First-principles data

When a bilayer of SnSSe (Se-Sn-S from the bottom) on SnS2 in AbC AbC stacking (sites lettered from the bottom, anions in capitals, strained to a common lattice) is calculated with rev-vdW-DF2 (remark: not checked against measurements), the electrostatic potential step Δφ across the slab (vacuum above minus below) is -201.7 mV, the interlayer shear frequency ωS in the rigid-layer model is 20.2 1/cm and the layer-breathing mode (LBM) frequency for rigid layers is 30.7 1/cm.
We ran optB86b-vdW on an antiparallel bilayer of MgBr2 on HfSe2 in AbC CbA stacking (sites lettered from the bottom, anions in capitals, strained to a common lattice) (remark: not checked against measurements) and found that its electrostatic potential step Δφ across the slab (vacuum above minus below) is 110.1 mV.
We ran optB86b-vdW on the MoSSe/BP bilayer (MoSSe as Se-Mo-S from the bottom, BP uppermost) in AbA Ba stacking (sites lettered from the bottom, anions in capitals, strained to a common lattice) (remark: not checked against measurements) and found that its electrostatic potential step Δφ across the slab (vacuum above minus below) is -611.2 mV, its interlayer shear frequency ωS in the rigid-layer model is 12.3 1/cm and its layer-breathing mode (LBM) frequency for rigid layers is 54.1 1/cm.
When a bilayer of GaSe-type Ga2SSe (S-Ga-Ga-Se from the bottom) on H-MoTe2 in AbA CbbC stacking (sites lettered from the bottom, anions in capitals, strained to a common lattice) is calculated with rev-vdW-DF2 (remark: not checked against measurements), the electrostatic potential step Δφ across the slab (vacuum above minus below) is 247.9 mV, the interlayer shear frequency ωS in the rigid-layer model is 13.5 1/cm and the layer-breathing mode (LBM) frequency for rigid layers is 24.0 1/cm.
We ran rev-vdW-DF2 on a bilayer of BiTeBr (Te-Bi-Br from the bottom) in AbC BaC stacking (sites lettered from the bottom, anions in capitals) (remark: not checked against measurements) and found that its electrostatic potential step Δφ across the slab (vacuum above minus below) is -1553.7 mV, its interlayer shear frequency ωS in the rigid-layer model is 12.7 1/cm and its layer-breathing mode (LBM) frequency for rigid layers is 21.8 1/cm.
When a bilayer of GaSe-type GaInS2 (S-Ga-In-S from the bottom) on PtSe2 midway between AbC AccA and AbC BaaB stacking (sites lettered from the bottom, anions in capitals, strained to a common lattice) is calculated with HSE06-D3(BJ) on r2SCAN+rVV10 geometries (remark: not checked against measurements), the electrostatic potential step Δφ across the slab (vacuum above minus below) is -357.5 mV.